At the r2SCAN level, TiN [Fm-3m] (remark: not checked against measurements) shows a ballistic conductance per cross-sectional area of the bulk crystal for [100] transport at 300 K of 1.13 ×10¹⁵ S/m².